DFT results

Compound	Space group	Case	Method	Remark	Result
silicon (111) surface, initially bare with a (2×2) adatom and rest-atom structure, with 10.4 × 10¹⁴ I atoms/cm² adsorbed	-	simulation cell with a 1.53 nm² cross-section parallel to the surface	r2SCAN+rVV10	a rebuilt layer, which a real surface needn't reach	number of broken back bonds per cell 11
TiSi	Pnma	Hf on Si's site	r2SCAN	not checked against measurements	solution energy of Hf relative to bulk Hf and bulk Si 3.89 eV
hydroxylated α-Al2O3(1-102), with 4.1 terminal OH and 4.1 bridging OH per nm², after replacing 5.8 OH per nm² by F	-	1.22 nm² cell	r2SCAN+rVV10	a rebuilt layer, which a real surface needn't reach; the starting surface has a lower form	Bader charge before modification (mean), lifted surface Al bonded to 3 added F 2.60 e; average Bader atomic charge after the modification, for lifted surface Al bonded to 3 of the added F 2.61 e
the aqueous conversion of [MoO2(C2HO4)2(C2O4)]²⁻ (distorted octahedral, singlet, ligand bound by 4 carboxyl O, protonated at carboxyl O ×2) to [MoO(C2O4)3]²⁻ (pentagonal bipyramidal, singlet, ligand bound by 6 carboxyl O)	-	balanced by liquid water; ligand, in any protonation state: oxalate	r2SCAN-D4/SMD//B3LYP-D4 with no outer waters	not checked against measurements	ΔG°(25 °C) -1.3 kJ mol⁻¹
monoclinic HfO2	P21/c	S on O's site next to a vacancy of O, on the O site with 3 Hf neighbours at a mean 2.08 Å and the O site with 3 Hf neighbours at a mean 2.08 Å, net spin 1 μB at charge +3 and 0 μB at charge +2, in a metastable form at charge +3	HISS	it has rearranged away from the named sites; one charge is never the lowest (negative U); the host also self-traps holes; such values missed their lab check	Franck-Condon photoionization energy for hole release from charge +3 2.51 eV
SiO2(101) (α-cristobalite, 4.9 single silanols/nm²)	-	band of the Si-O stretch of OH bonded to Si (mixed with the bend of OH bonded to Si; motion of the slab's own bonds; the lower in wavenumber of 2 such; 2 modes per cell) at the reacting site after the step O-H* + HfCp2Me2 → O-Hf(C5H5)2Me* + CH4, cell covering 1.6 square nanometres	r2SCAN+rVV10	such values missed their lab check in r2SCAN+rVV10; the product may have lower forms	harmonic band position averaged over modes with intensities as weights 898 cm^-1; harmonic wavenumber after deuteration (H → D) 852 cm^-1
wurtzite AlN	P6_3mc	complex of a N-site vacancy and substitutional Si on the Al site (V_{N}–Si_{Al}), charge -3, spin 1/2, about Cs symmetry, nucleus: Al with 3 N at 1.91 to 1.93 Å and 1 Si at 2.33 Å, 2.33 Å from the atom with the most spin, mean of 2 alike	HSE06	the isotropic part lacks core polarization	²⁷Al principal hyperfine constant Aii (smallest in magnitude) 80.4 MHz; principal ²⁷Al hyperfine coupling of second-largest magnitude 82.9 MHz; ²⁷Al principal hyperfine constant Aii (largest in magnitude) 108 MHz
pristine m-ZrO2(001)	-	ordered monolayer of the sulfonic acid C6H6O3S (R-SO3H → RSO3* + H*, R = phenyl, H* on a surface anion)	BEEF-vdW on rev-vdW-DF2 geometries	this kind of calculation missed its lab check; at one density or more, includes a rearrangement of the surface	packing density with the lower energy per molecule (2.48 vs. 3.73) 2.48 molecules/nm²
the aqueous reaction SiF2(OH)(CH3) + S(O)2(OH)(OOH) → SiF2(OH)(OCH3) + H2SO4	-	undissociated molecules at 1 mol/L in pure water, no explicit solvent	ωB97M-V/C-PCM//B3LYP-D4	checked against only a few measurements	reaction free energy at 25 °C -338.8 kJ mol⁻¹
wurtzite ZnO	P63mc	Sb on Zn's site, net spin 0 μB at charge +3 and 1 μB at charge +2, in a metastable form at charge +3	DD-r2SCAN	one charge is never the lowest (negative U); from an extrapolated curve; such barriers missed their lab check, and real ones can be far lower	height of the crossing point above the initial-state minimum in the configuration coordinate diagram, electron capture at q = +3 0.24 eV; Marcus activation energy for electron capture by the defect in charge state +3 0.10 eV; nonradiative hole capture barrier in the Marcus approximation, charge state +2 before capture 0.12 eV
Pca2₁ Hf0.5Zr0.5O2 with 6.25% Sr on cation sites, compensated by vacancies on 3.12% of O sites	-	(111)-oriented film at -2% epitaxial strain, biaxial, one Hf15Zr15Sr2O62 special quasirandom structure, uniform switching through the Pbcm phase, oxygen ions passing through the cation planes	PBEsol	not checked against measurements	ferroelectric switching barrier 121.2 meV per formula unit; E_reversed − E_initial (dopants fixed in place) 2.7 meV per formula unit; ferroelectric polarization Ps along c, half of the total reversal 2P_s 63.0 μC/cm2
monolayer AlSe isostructural with GaSe, on a monolayer of polar Ga2Se3 isostructural with α-In2Se3	-	1×1 on 1×1 supercells, polar layer strained to fit, its dipole pointing away from the GaSe-type AlSe on its sixfold side	HSE06-D3(BJ) on r2SCAN+rVV10 geometries	not checked against measurements	V(top vacuum) − V(bottom vacuum) -1.292 V
silicon nitride wet-etch step in which H2O cleaves the Si-N bond of the model cluster SiF3-NHSiF3 in aqueous solution	-	associative mechanism, in pure water, 3 extra water molecules treated explicitly	r2SCAN-D4/SMD//B3LYP-D4	this method missed its lab check; in ωB97M-V/SMD it lies below a neighboring minimum, so is no barrier from that side	ΔG(separated reactants → TS2) at 25 °C (H transfer) -28.7 kJ mol⁻¹
zinc-blende GaP	F-43m	O on P's site next to Si on Ga's site, charge -1, spin 1/2, about C1 symmetry, nucleus: Ga with 3 P at 2.42 to 2.57 Å and 1 Ga at 2.81 Å, 2.81 Å from the atom with the most spin	HSE06	this charge is never the stable one; the isotropic part lacks core polarization	principal value of A(⁶⁹Ga) closest to zero 2145 MHz; middle principal value of A(⁶⁹Ga) by magnitude 2164 MHz; principal value of A(⁶⁹Ga) with the greatest magnitude 2211 MHz
an O vacancy with added F near the interface of HfO2 on Si(001)	-	1.1 Å into the amorphous HfO2 from interface 1, the upper (001) face of Si against HfO2	HSE06	one site in one model; a metastable level; includes a wider rearrangement of the stack; this method missed its lab check	defect level (0/-1) above EV of silicon 0.27 eV
amorphous In-Ga-Zn oxide (In:Ga:Zn = 1:1:4)	-	Ga atom (bonded to 4 O; 3.32 Å from the defect) at an O vacancy with one H 2.1 Å away (charge -1; as H on metal; the missing O was bonded to 1 Ga and 2 Zn; the metals nearest to the vacant site are Ga at 1.5 Å, Zn at 1.6 Å, Zn at 1.9 Å, Ga at 3.3 Å and Zn at 3.4 Å)	HSE06 on r2SCAN geometries	such values missed their lab check; a learned potential made the glass; it may ionize in a larger cell; metals trap two of the electrons, and in HSE06 such forms are almost never as stable as charge +1	⁷¹Ga quadrupole coupling constant (C_Q) -9.8 MHz